Crystal, Theory, "Electrons per atom (filled shells, F 2p)", "Band centre from the valence band top (filled shells, F 2p) [eV]"
tavorite-type AlFLiO4P, r²SCAN, 5.7, -4.68